DFT results

Calculations on the CCHCHCHCHC adsorbate on Ru(10-15) with rev-vdW-DF2 yield a shortest C-Ru distance (adsorbate C, surface Ru) of 2.04 Å and a d_max(C-C) within the adsorbate of 1.45 Å. With RPBE//rev-vdW-DF2, we obtain for Hf(HI)(NH)I adsorbed on Hf/N-terminated HfN(100) (remark: the same calculation in rev-vdW-DF2 missed its lab check; the program warned about an electronic state; some starts fell apart, so it may be short-lived) a formation energy ΔE_f with respect to solid hafnium and gaseous HI, NH3 and H2 of -2.57 eV. Calculations on tricarbonyl(trimethylenemethane)ruthenium adsorbed on a full inhibitor layer of butanal (bound by butanal → C4H7O* + H*; 3.8 per nm²), less one molecule per cell, on bare C54-phase TiSi2(001) (1.57 nm² cell) with optB88-vdW//r2SCAN+rVV10 (remark: not checked against measurements; the inhibitors move aside, over an unknown barrier; the slab has a lower form) yield a molecular adsorption energy (negative if bound) of -0.88 eV. With DFT-r2SCAN, we obtain for N at the coincidence interface of Ru(0001) with β-Si3N4(0001) (one solute atom per 1.58 nm², matched at 25:3 surface cells, rotated by 30°, Si3N4 strained by 2.6% and 2.6%) (remark: not checked against measurements; an idealized interface, with no sites tried inside the Si3N4; may not be fully relaxed) a free-surface segregation energy from an interstitial site in bulk Ru (negative if bound), solute on the Ru fracture surface of -3.12 eV. Calculations on (0001)-oriented wurtzite AlN between short-circuited niobium-terminated NbN(111) electrodes (8 cation planes thick, rock-salt NbN strained to fit the film, abrupt single-domain model) with TASK on r2SCAN+rVV10 geometries (remark: not checked against measurements; an electrode reconstructed) yield an electric field in the film perpendicular to the interfaces (positive in the polarisation direction) of -3.1 MV/cm. With RPBE//r2SCAN+rVV10, we obtain for the reaction CH3* + H* → CH4(g) (recombinative desorption) at two neighbouring atoms of a step's edge (Si-CH3 and Si-H) on otherwise hydrogen-terminated Si(001) 2x1 surface with non-rebonded SB-type steps (4.73 nm² cell) (remark: r2SCAN+rVV10 missed its lab check on barriers; a spin crossing wasn't calculated; a state with two lone dangling bonds may have a lower, spin-polarized form) an activation barrier of 2.87 eV. With CCSD(T)//ωB97X-D3(BJ), we obtain for gaseous Ir(OMe)2 (name: dimethoxoiridium) (remark: not checked against measurements) a VDE (anion) of 2.15 eV. With DFT-HSE06, we obtain for a •Si≡Si_3 centre near the interface of Si(001)/SiO2/HfO2 (0.4 Å into the Si from interface 1, the upper (001) face of Si against SiO2, total charge +1, reaction: Si-H + H on an anion → bare Si + H2) (remark: one path at one site in one model; the products have a lower arrangement; this method missed its lab check) a back-reaction barrier, E_b,rev of 0.79 eV. Calculations on the gas-phase ion-pair formation e⁻ + NMe3 → CH2NMe2⁺ + H⁻ + e⁻ (parent molecule: trimethylamine) with r2SCAN-D4//ωB97X-D3(BJ) (remark: not checked against measurements) yield a 0 K thermochemical threshold energy of 8.69 eV. With DD-PBE0 on HSE06 geometries, we obtain for Na_{Ga} in wurtzite gallium mononitride (charge 0, spin 1, about Cs symmetry, nucleus: Ga with 4 N at 1.89 to 1.98 Å, 4.8 Å from the atom with the most spin, mean of 3 alike) (remark: the isotropic part lacks core polarization) a ⁶⁹Ga isotropic hyperfine coupling of -7.53 MHz and an anisotropic part (A∥ − a_iso)/2 of the ⁶⁹Ga hyperfine interaction of 0.43 MHz. Calculations on the reaction SiH* → H* + Si* on Rh(111) precovered with 7.0 SiCl per nm² (1.01 nm² cell) with rev-vdW-DF2 (remark: this method missed its lab check on clean surfaces' barriers; the barrier may be too high, as the path starts above the reactants' lowest state; the layer rearranges into a higher form than its reference, and a lower one may exist) yield an E_a from the adsorbed reactant of 0.92 eV and a reverse activation energy relative to the separately adsorbed products of 0.89 eV. With r2SCAN+rVV10, we obtain for monoclinic Hf0.5Zr0.5O2, space group P21/c (clamped to the polar phase's (101) plane at +3% biaxial strain, in its own lowest orientation, one quasi-random Hf16Zr16O64 cell) a density ρ of 8.342 g/cm³ and an effective frequency of the polar phonons of 354 cm⁻¹. With DFT-HSE06, we obtain for Al on C's site next to As on C's site in C (space group Fd-3m) (in its lowest form at each charge) (remark: the pair may not be bound) a (+2/+1) charge transition level above the VBM at -1.5% hydrostatic volume change of 0.579 eV, a (+2/+1) charge transition level above the VBM at +1.5% hydrostatic volume change of 0.462 eV, a charge transition level ε(+2/+1) relative to the VBM at -2% biaxial strain in the (001) plane, most favorable defect orientation of 0.516 eV, a charge transition level ε(+2/+1) relative to the VBM at +2% biaxial strain in the (001) plane, most favorable defect orientation of 0.133 eV, an ε(+2/+1) − E_VBM for the lowest-energy orientation under [110] uniaxial stress at -1% strain of 0.540 eV and an ε(+2/+1) − E_VBM for the lowest-energy orientation under [110] uniaxial stress at +1% strain of 0.456 eV. With PBEsol ΔSCF on r2SCAN geometries, we obtain for the P_{Si}–B_{Ge} complex in zinc-blende SiGe (an ordered alloy, charge 0, atom: B with 1 P at 2.07 Å and 3 Si at 2.11 Å, part of the defect) (remark: such values missed their lab check, which had only other elements; one k-point can split like atoms by about 0.3 eV) a B 1s BE shift referenced to the boron-on-germanium defect with charge -1 of 0.84 eV. With transition-state theory on optB88-vdW//r2SCAN+rVV10, we obtain for the reaction [C4H7O2]* + MoO2Cl2 → Cl* + [C4H7O2]MoO2Cl* at a full inhibitor layer of butanoic acid (bound by nPrCOOH + OH* → C4H7O2* + H2O; 4.5 per nm²) on a-Al2O3 with a surface OH coverage of 7.2 per nm² (1.11 nm² cell, gas at 10 Pa) (remark: not checked against measurements; an unconfirmed saddle; one patch of a glass that a learned potential made; the slab has a lower form; with estimated vibrations) a decadic logarithm of the rate coefficient in s⁻¹ for reaction out of the adsorbed state at 400 °C of 2.1. Calculations on the protolytic equilibrium [WO2(H2PO4)(OH)(H2O)2] ⇌ [WO2(HPO4)(OH)(H2O)2]⁻ + H⁺ in aqueous medium (ligand, in any protonation state: phosphate) with ωB97M-V/SMD//B3LYP-D4 with 12 explicit outer waters (remark: this method missed its lab check; the method's mean absolute error on like measurements is 1.6 log units) yield a dissociation constant (pKa, 25 °C) of -0.7 and a Δ_rG° at 25 °C of -4.1 kJ/mol. Calculations on the ligand transfer F* + AlCl(CH3)2 → CH3* + AlFCl(CH3), which hands CH3 to a top La atom (originally bonded to 9 F) on LaF3 (0001) surface (1.33 nm² cell) with HSE06-D3(BJ)//r2SCAN+rVV10 (remark: r2SCAN+rVV10 missed its lab check on barriers; a higher saddle may lie on the way; a lower path may exist) yield a forward activation barrier starting from the adsorbed reactant of 2.25 eV, an E_TS relative to the separated reactants of 0.24 eV, a reverse reaction barrier with an intermediate as the initial state of 0.29 eV and an overall activation barrier including product desorption (maximum energy increase from any state to a subsequent one) of 3.03 eV. With ωB97M-V/SMD//B3LYP-D4, we obtain for the transition state in the aqueous cleavage of the Si-O bond of Si(CH3)3-OH (a cluster model of a low-k organosilicate) by HF with H3O⁺ (3 further explicit waters, etchant at 1 mol/L, its parts already together, direct path with no adduct; at this point: Si-F forms, Si-O breaks and 3 H transfers) a Wiberg bond index of the Si–O bond to the leaving group of 0.43, a charge of the central Si in Knizia's intrinsic atomic orbital scheme of 1.54 e, an IAO partial charge of the leaving oxygen atom of -0.70 e and a Wiberg bond order of the Si–F bond being formed of 0.19. Calculations on interstitial O in a non-crystalline In-Ga-Zn mixed oxide (In:Ga:Zn = 3:1:1 by moles of metal) (at a site where it rests at charge 0 as a peroxide ion, with O bonded to Zn at 2.01 Å, Zn at 2.01 Å, Zn at 2.09 Å, and O bonded to Zn at 1.95 Å, In at 2.42 Å, Zn at 2.46 Å) with DD-PBE0 (remark: a learned potential made the glass; not checked against measurements, and a related check on crystals missed; one site in one model) yield an E_CBM - E(0/2−) of 1.10 eV and an E(0/2−) - E_VBM of 2.07 eV. Calculations on w-AlN:Sc with Sc at 8.33% of cation sites ((0001) film at +2% biaxial strain, one quasi-random Al44Sc4N48 cell) with DFT (LDA) (remark: the same calculation in r2SCAN+rVV10 missed its lab check) yield a kt² of 19.1 %. With DD-r2SCAN, we obtain for Co_{Hf} in hafnium zirconate (HfZrO4) (space group Pc) (net spin 4 μB at charge +1 and 5 μB at charge 0, in a metastable form at charge +1) (remark: the same atoms are lower as another defect; may be a broken-symmetry spin state; from an extrapolated curve; such values missed their lab check) an energy released on relaxing charge state +1 from the equilibrium geometry of charge state 0 to its own of 1.05 eV and a Huang–Rhys factor in charge state +1, starting from the geometry of charge state 0 of 32. Calculations on gaseous TiCl2Br2 (name: dibromodichlorotitanium) with r2SCAN-D4//ωB97X-D3(BJ) (remark: not checked against measurements) yield a first adiabatic ionization energy of 10.32 eV, an EA_v of 2.00 eV, an adiabatic electron affinity E_ea of 2.52 eV and a VDE (anion) of 2.80 eV. Calculations on gaseous InMe(OtBu) (name: (tert-butoxo)(methyl)indium) with binary-encounter-Bethe (BEB) theory on Hartree-Fock orbitals with an ωB97M-V threshold (remark: not checked against measurements) yield an electron-impact TICS at 50 eV of 17.8 Å², an electron-impact TICS at 70 eV of 19.1 Å², an electron-impact TICS at 100 eV of 18.8 Å², an electron-impact TICS at 200 eV of 15.2 Å², an electron-impact TICS at 500 eV of 9.16 Å² and an electron-impact TICS at 1000 eV of 5.62 Å². With r2SCAN+rVV10, we obtain for the reaction RuO4 → RuO3* + O* at a full inhibitor layer of trimethoxy(phenyl)silane (bound by SiPh(OMe)3 → SiC8H11O2* + CH3O*; 1.1 per nm²), less one molecule per cell, on TiN(100) (clean surface) (1.78 nm² cell) (remark: not checked against measurements; an unconfirmed saddle; other bonds change too) an apparent activation energy relative to the separated reactants of -7.43 eV and a shift of the transition-state energy by the inhibitor, inhibited less uninhibited surface, each at its best site of -0.45 eV. Calculations on Fe_{i} in beta-trisilicon tetranitride (charge +1, 3 unpaired electrons) with HSE06 (partly with r2SCAN force constants) + T-matrix (remark: not checked against measurements; the defect's scattering is probably a little low; a weak resonance can come from the cell's size; leaves out scattering by the defect's spin or reorientation; this method makes the pure crystal's conductivity far too high) yield a phonon frequency at the scattering resonance of 4.3 THz. Calculations on an O atom (bonded to 3 In and 1 Zn; 3.96 Å from the defect) at interstitial H (charge +1; as a hydroxyl; nearest metals In at 2.6 Å, Zn at 2.6 Å, Ga at 2.7 Å, In at 2.8 Å and Zn at 2.8 Å) in amorphous InGaZnO4 of low density (5.24 g/cm³) with HSE06 on r2SCAN geometries (remark: such values missed their lab check; a learned potential made the glass) yield a ¹⁷O quadrupolar coupling constant C_Q of 2.35 MHz. Calculations on a surface Sn atom (bonded to 5 O; 1.6 Å below the surface's top heavy atom; one of 6 alike) of bare SnO2 rutile (110) surface with r2SCAN+rVV10 yield a length of the shortest tin–oxygen bond of 1.98 Å and a largest bond length d(Sn–O) of 2.05 Å. With r2SCAN+rVV10, we obtain for the band of the bend of OH bonded to two Hf (the lower in wavenumber of 2 such; 3 modes per cell) at the reacting site before the step O-H* + HfI4 → O-HfI3* + HI on hydroxylated monoclinic HfO2(-111), with 2.3 terminal OH and 2.3 bridging OH per nm² (1.3 nm² cell) (remark: not checked against measurements) an out-of-plane IR intensity per cell of 110 km/mol. With r2SCAN+rVV10, we obtain for the reaction S(g) → S(surface) on initially bare Al(111), after adsorbing 1.2 S per nm² (0.83 nm² cell) (remark: this method missed its lab check) an integral reaction energy at this coverage, averaged from zero coverage of -5.18 eV. With HSE06 on r2SCAN geometries, we obtain for an O atom (bonded to 1 In and 2 Ga; 3.04 Å from the defect) at an O vacancy (charge +2; the missing O was bonded to 3 Ga; nearest metals Ga at 2.1 Å, Ga at 2.6 Å, Ga at 2.7 Å, Ga at 3.1 Å and Ga at 3.4 Å) in amorphous In-Ga-O with In:Ga = 1:5 (remark: such values missed their lab check; a learned potential made the glass; includes a lasting rearrangement of the glass) a ¹⁷O quadrupolar coupling constant C_Q of 4.48 MHz. Calculations on O_{C} in 4H-carborundum (space group P63mc) (4H polytype, hexagonal (h) C site, neutral, O relaxed off the site) with DFT-HSE06 (remark: from a small supercell, whose images affect the defect strongly) yield a shortest O–Si distance among the neighbors of O and of its initial site of 1.74 Å, a longitudinal spring constant between oxygen and its nearest silicon atom among the neighbors of its relaxed and initial positions of 9.5 eV/Å², an O–Si distance for the 2nd to 3rd nearest Si atoms among the neighbors of O and of its initial site of 1.83 Å, an O–Si stretching force constant for the 2nd to 3rd nearest Si atoms among the neighbors of O and of its initial site of 4.4 eV/Å², an O–Si distance (4th nearest Si among the neighbors of O and of its original site) of 2.67 Å and a radial force constant for the 4th shortest O–Si contact (counting Si atoms neighbouring O or its unrelaxed site) of 4.3 eV/Å². Calculations on gaseous Mo(MeCp)(CO)⁻ (triplet, anion of: carbonyl(methylcyclopentadienyl)molybdenum) with B2GP-PLYP-D3(BJ)//ωB97X-D3(BJ) (remark: the singlet is spin-contaminated, so the true gap may differ much; a ground state's spin is unsure; spin-contaminated; an electronic state is unsure) yield a singlet–triplet electronic energy gap (E_S − E_T) of -0.07 eV.